FeGa$_2$Se$_3$S [P1] was studied in r2SCAN, where its hydrostatic pressure coefficient of the energy gap equals -12.6 meV/GPa, its computed volumetric deformation potential of the energy gap equals 0.54 eV, its computed rate of change of the minimum vertical gap with the natural logarithm of volume equals 0.45 eV, its logarithmic derivative of the magnetic moment with respect to volume equals 0.08 and its bulk modulus (K) equals 42.9 GPa.